Computed values

According to DFT (PBEsol), an α-In₂Se₃-type monolayer of GaInTe₃ (Te-Ga-Te-In-Te from the bottom) (polar phase with the 4-coordinated metal on the bottom, coherent switching, fixed cell) (remark: not checked against measurements; just the reversed form's energy, as that has little or no well; the gap closes away from the polar form, so it's sensitive to the k-mesh) has a switching barrier (from the polar form) of 289.69 meV per 5-atom cell and a switching barrier (back from the reversed form) of 0.03 meV per 5-atom cell.